Computed values

compound & symmetry & system & method & result \\
\hline
Fe2Ti3O8 & C2/m & - & HSE06 hybrid DFT & net magnetic moment 0.62 μB per atom \\
MgCuP & F-43m & (110) surface, 8.2 Å film & HSE06 hybrid DFT & ionization potential 4.03 eV \\